DFT results

With r2SCAN meta-GGA, we obtain for In3AgP2Se2 in No. 115 a fixed-lattice dE_VBM/dT at 300 K of -0.05 meV/K, a shift of the valence band top due to zero-point vibrations in a fixed cell of 18 meV and a fixed-lattice ΔE_VBM(300 K) of -3 meV.
Calculations on AgCdGaTe3 in Cm with r2SCAN meta-GGA yield a temperature coefficient of the conduction band edge at 300 K (fixed lattice) of -0.10 meV/K, a ZPR_c at fixed lattice constants of -11 meV and a CBM renormalization at 300 K without thermal expansion of -36 meV.
With r2SCAN meta-GGA, we obtain for ZnAl2Te2Se2 in C2 a temperature coefficient of the conduction band edge at 300 K (fixed lattice) of -0.20 meV/K, a ZPR_c at fixed lattice constants of -32 meV and a CBM renormalization at 300 K without thermal expansion of -75 meV.
With r2SCAN meta-GGA, we obtain for chalcopyrite copper gallium sulfide a fixed-lattice dE_VBM/dT at 300 K of -0.01 meV/K, a shift of the valence band top due to zero-point vibrations in a fixed cell of 19 meV and a fixed-lattice ΔE_VBM(300 K) of 12 meV.
With r2SCAN meta-GGA, we obtain for InGeTe3 in P-31m a fixed-lattice dE_VBM/dT at 300 K of 0.16 meV/K, a shift of the valence band top due to zero-point vibrations in a fixed cell of 19 meV and a fixed-lattice ΔE_VBM(300 K) of 56 meV.
Calculations on tetragonal lanthanum vanadate in No. 141 with r2SCAN meta-GGA yield a temperature coefficient of the conduction band edge at 300 K (fixed lattice) of -0.17 meV/K, a ZPR_c at fixed lattice constants of -193 meV and a CBM renormalization at 300 K without thermal expansion of -218 meV.
Calculations on Sr6YAlB6O18 in No. 148 with r2SCAN meta-GGA yield a fixed-lattice dE_VBM/dT at 300 K of 0.67 meV/K, a shift of the valence band top due to zero-point vibrations in a fixed cell of 542 meV and a fixed-lattice ΔE_VBM(300 K) of 666 meV.
Calculations on ordered Mg0.25Zn0.75S in No. 121 with r2SCAN meta-GGA yield a fixed-lattice dE_VBM/dT at 300 K of 0.22 meV/K, a shift of the valence band top due to zero-point vibrations in a fixed cell of 69 meV and a fixed-lattice ΔE_VBM(300 K) of 111 meV.
Calculations on AlCu2BSe4 in No. 82 with r2SCAN meta-GGA yield a temperature coefficient of the conduction band edge at 300 K (fixed lattice) of -0.20 meV/K, a ZPR_c at fixed lattice constants of -35 meV and a CBM renormalization at 300 K without thermal expansion of -77 meV.
With r2SCAN meta-GGA, we obtain for ordered Ga0.875Al0.125Sb in No. 216 a temperature coefficient of the conduction band edge at 300 K (fixed lattice) of -0.08 meV/K, a ZPR_c at fixed lattice constants of -7 meV and a CBM renormalization at 300 K without thermal expansion of -26 meV.
Calculations on baddeleyite-type tantalum oxynitride with r2SCAN meta-GGA yield a fixed-lattice dE_VBM/dT at 300 K of 0.20 meV/K, a shift of the valence band top due to zero-point vibrations in a fixed cell of 149 meV and a fixed-lattice ΔE_VBM(300 K) of 180 meV.
Calculations on ordered Ge0.25Si0.75 in No. 115 with r2SCAN meta-GGA yield a temperature coefficient of the conduction band edge at 300 K (fixed lattice) of -0.10 meV/K, a ZPR_c at fixed lattice constants of -24 meV and a CBM renormalization at 300 K without thermal expansion of -42 meV.
With r2SCAN meta-GGA, we obtain for GaAg2BS4 in No. 82 a temperature coefficient of the conduction band edge at 300 K (fixed lattice) of -0.20 meV/K, a ZPR_c at fixed lattice constants of -48 meV and a CBM renormalization at 300 K without thermal expansion of -86 meV.
Calculations on Ca2SeS in R-3m with r2SCAN meta-GGA yield a fixed-lattice dE_VBM/dT at 300 K of 0.23 meV/K, a shift of the valence band top due to zero-point vibrations in a fixed cell of 78 meV and a fixed-lattice ΔE_VBM(300 K) of 120 meV.
Calculations on ordered Hf0.25Zr0.75O2 in No. 2 with r2SCAN meta-GGA yield a fixed-lattice dE_VBM/dT at 300 K of 0.33 meV/K, a shift of the valence band top due to zero-point vibrations in a fixed cell of 268 meV and a fixed-lattice ΔE_VBM(300 K) of 320 meV.
With r2SCAN meta-GGA, we obtain for ordered Sn0.75Ge0.25Te in No. 160 a temperature coefficient of the conduction band edge at 300 K (fixed lattice) of -0.18 meV/K, a ZPR_c at fixed lattice constants of -14 meV and a CBM renormalization at 300 K without thermal expansion of -60 meV.